Calculated properties

At the PBEsol on HSE06 geometries level, a substitutional Se dopant in C [No. 227] (charge +1, spin 1/2, about Cs symmetry, nucleus: Se with 4 C at 1.79 to 1.84 Å, part of the defect and with the most spin) (remark: the isotropic part lacks core polarization; in a test radical the isotropic part was over 25% off the all-electron value) shows a ⁷⁷Se isotropic hyperfine constant a_iso of 1572 MHz and an axial part b of the ⁷⁷Se hyperfine interaction (A∥ = a_iso + 2b) of 119 MHz. According to rev-vdW-DF2, the band of the Mo-O stretch of O bonded to Mo and Si (mixed with the Si-O stretch of O bonded to Mo and Si; bend of OH bonded to Si; one mode per cell) at the reacting site after the step O-H* + MoCl5 → O-MoCl4* + HCl on α-cristobalite SiO2(101) slab bearing 4.9 single silanols (≡Si-OH) per square nanometer of surface (1.6 nm² cell) (remark: not checked against measurements; the product may have lower forms) has an infrared intensity I⊥ (per cell, field perpendicular to the surface plane) of 490 km/mol. According to r2SCAN on HSE06 geometries, a Sr–N defect pair (Sr_Zr–N_O) in monoclinic ZrO2 [No. 14] (charge +2, spin 1/2, on the O site with 3 Zr at a mean 2.09 Å, about C1 symmetry, nucleus: O with 1 N at 1.34 Å and 3 Zr at 2.29 to 2.61 Å, 1.34 Å from the atom with the most spin) has a ¹⁷O quadrupole coupling constant of -11.3 MHz and a site spin magnetisation (Voronoi-cell integration) of 0.177 electrons. According to hybrid DFT (HSE06), a Sc–N defect pair (Sc_Hf–N_O) in HfZrO4 [No. 7] (polar orthorhombic phase, Hf and Zr in alternate (001) planes, charge +3, spin 1/2, on the O site with 2 Hf and 1 Zr at a mean 2.11 Å, about C1 symmetry, nucleus: O with 2 Hf at 2.12 to 2.21 Å and 2 Zr at 2.14 to 2.30 Å, 2.53 Å from the atom with the most spin) has a ¹⁷O principal hyperfine coupling constant (smallest in magnitude) of -2.23 MHz, a ¹⁷O principal hyperfine coupling constant (middle by magnitude) of -2.33 MHz, a largest-magnitude principal value of the ¹⁷O hyperfine tensor of -12.0 MHz and a core-polarization contribution to the ¹⁷O isotropic hyperfine coupling constant of 2.31 MHz.